MACE-MPA-0+D3(BJ) (machine-learned potential) run on Na3LiC2O6 [Cm] (remark: doubtful: the cell and its end members may not have kept one structure) finished: mixing energy relative to Na₂CO₃ and Li₂CO₃ in the C2/m structure = 29.04 meV atom⁻¹
PBEsol run on NaLiCO3 [C2/m] (remark: doubtful: the cell and its end members may not have kept one structure) finished: mixing energy relative to Na₂CO₃ and Li₂CO₃ in the C2/m structure = 55.02 meV atom⁻¹
PBEsol run on monoclinic ordered Na₀.₅Li₁.₅CO₃ [C2/m] (remark: doubtful: the cell and its end members may not have kept one structure) finished: mixing energy relative to Na₂CO₃ and Li₂CO₃ in the C2/m structure = 36.35 meV atom⁻¹